NaLiCaBr₄ (Cm)
functional: PET-OMat-S (machine-learned potential)
aggregate shear-wave velocity VS: 1.336 km/s
elastic Debye temperature θD: 141.9 K

VCu₇Ru (Imm2)
functional: MACE-MPA-0 (machine-learned potential)
aggregate shear-wave velocity VS: 2.432 km/s
elastic Debye temperature θD: 350.1 K

Fe₅Ir (P4/mmm)
functional: PBEsol
aggregate shear-wave velocity VS: 3.025 km/s
elastic Debye temperature θD: 444.8 K

SrCuFeCoF₈ (Cmm2)
functional: PET-OMat-S (machine-learned potential)
aggregate shear-wave velocity VS: 2.353 km/s
elastic Debye temperature θD: 325.4 K